{"formula": "H at the (11-21)[1-100] symmetric tilt grain boundary in hcp Ru", "case": "1.19 solute atoms per nm²", "xc": "DFT-PBEsol", "remark": "the same calculation in r2SCAN missed its lab check; the solute's site lies off the boundary plane", "segregation energy from its most stable site in bulk Ru (negative if bound) (most stable site) [eV]": 0.01}